harmonic transition-state theory on r²SCAN+rVV10//rev-vdW-DF2 gives cyclo[C(CHC)CHCCHCHCH]* + * → cyclo[C(CHC)CCCHCHCH]* + H* over Ru(10-11) (remark: the same calculation in rev-vdW-DF2 missed its lab check on barriers) a log10 of the forward rate constant in s⁻¹ at 200 °C of 7.5, a log10 of the forward rate constant in s⁻¹ at 300 °C of 8.5, a log10 of the forward rate constant in s⁻¹ at 400 °C of 9.3 and a log₁₀(k_−1/s⁻¹), reverse step, per site with θ = 1 for each reacting adsorbate, T = 300 °C of 5.2.

harmonic transition-state theory on rev-vdW-DF2 gives CNC(CH3)NCO* → CH3C(N)NC* + CO* on Ir(111) (remark: this method missed its lab check on barriers) a log10 of the forward rate constant in s⁻¹ at 200 °C of 7.1, a log10 of the forward rate constant in s⁻¹ at 300 °C of 8.3, a log10 of the forward rate constant in s⁻¹ at 400 °C of 9.2 and a log₁₀(k_−1/s⁻¹), reverse step, per site with θ = 1 for each reacting adsorbate, T = 300 °C of 4.1.

harmonic transition-state theory on rev-vdW-DF2 gives the surface reaction CH2CHCH2* → CH2CHCH* + H* on the Ni-terminated δ-Ni2Si(100) surface (axes b < a < c) (remark: this method missed its lab check on barriers) a log10 of the forward rate constant in s⁻¹ at 200 °C of 4.4, a log10 of the forward rate constant in s⁻¹ at 300 °C of 5.9, a log10 of the forward rate constant in s⁻¹ at 400 °C of 7.0 and a log₁₀(k_−1/s⁻¹), reverse step, per site with θ = 1 for each reacting adsorbate, T = 300 °C of 11.0.

harmonic transition-state theory on optB88-vdW//rev-vdW-DF2 predicts that the reaction of adsorbed Rh(CH2CHCH2)3 with adsorbed H to give adsorbed Rh(CH2CHCH2)2 and adsorbed CH3CHCH2 on Rh(111) pre-covered with 12.7 H atoms per nm² (1.57 nm² cell) (remark: the same calculation in rev-vdW-DF2 missed its lab check on clean surfaces' barriers; the path may rise further; only an estimate, as no saddle converged; may be too fast, as any rise to the separated fragments isn't counted) has a log₁₀(k1/s⁻¹), forward step, per site with θ = 1 for each adsorbed reactant, T = 200 °C of 7.3, a log₁₀(k1/s⁻¹), forward step, per site with θ = 1 for each adsorbed reactant, T = 300 °C of 8.2 and a log₁₀(k1/s⁻¹), forward step, per site with θ = 1 for each adsorbed reactant, T = 400 °C of 8.7.

harmonic transition-state theory on rev-vdW-DF2 predicts that CHNH2* → CHNH* + H* on the Mo/Si-terminated (110) surface of tetragonal MoSi2 (remark: this method missed its lab check on barriers) has a log10 of the forward rate constant in s⁻¹ at 200 °C of 4.7, a log10 of the forward rate constant in s⁻¹ at 300 °C of 6.1, a log10 of the forward rate constant in s⁻¹ at 400 °C of 7.1 and a log₁₀(k_−1/s⁻¹), reverse step, per site with θ = 1 for each reacting adsorbate, T = 300 °C of -1.0.

harmonic transition-state theory on rev-vdW-DF2 gives the elementary step CH3CH(CH3)CH(CH3)CH3* → CH3CH(CH3)C(CH3)CH3* + H* on the Ru/Si-terminated (110) surface of RuSi in the CsCl structure type (remark: this method missed its lab check on barriers; the barrier may be too low, as DFT didn't follow the whole path) a log10 of the forward rate constant in s⁻¹ at 200 °C of -1.4, a log10 of the forward rate constant in s⁻¹ at 300 °C of 1.0, a log10 of the forward rate constant in s⁻¹ at 400 °C of 2.6, a log₁₀(k_−1/s⁻¹), reverse step, per site with θ = 1 for each reacting adsorbate, T = 300 °C of 6.6 and a log10 of the reaction probability per gas-surface collision at 300 °C of -10.4.

harmonic transition-state theory on RPBE//rev-vdW-DF2 predicts that *SiF2I2 → *SiFI2 + *F on the Ni/Si-terminated NiSi(111) facet (remark: only an estimate, as no saddle converged; the reactant is unbound in this method, so this means little) has a log10 of the forward rate constant in s⁻¹ at 200 °C of -0.1, a log10 of the forward rate constant in s⁻¹ at 300 °C of 2.2 and a log10 of the forward rate constant in s⁻¹ at 400 °C of 3.7.

harmonic transition-state theory on RPBE//rev-vdW-DF2 gives AlH(CH3)2Cl(a) → AlH(CH3)2(a) + Cl(a) on the Al-terminated (110) face of Al3Ti a log10 of the forward rate constant in s⁻¹ at 200 °C of 10.8, a log10 of the forward rate constant in s⁻¹ at 300 °C of 11.2, a log10 of the forward rate constant in s⁻¹ at 400 °C of 11.4 and a log₁₀(k_−1/s⁻¹), reverse step, per site with θ = 1 for each reacting adsorbate, T = 300 °C of 10.3.